Simulation summary

wurtzite gallium nitride, complex of substitutional F on the N site and substitutional In on the Ga site (F_N–In_Ga), charge state 0 by r2SCAN → q_Bader(Ga) for one atom 2.1 Å from the defect center 1.34 e, q_Bader(Ga) for one atom 2.2 Å from the defect center 1.60 e, q_Bader(Ga) for one atom 2.3 Å from the defect center 1.65 e, q_Bader(N) for one atom 3.0 Å from the defect center -1.59 e, q_Bader(N) for one atom 3.1 Å from the defect center -1.61 e, avg. Bader charge (4 N sites, 3.2 Å from defect center) -1.61 e